r2SCAN, from the Fermi surface run on Na₇Cr₄O₈ (P-3m1) finished: directionally averaged Drude plasma energy = 3.28 eV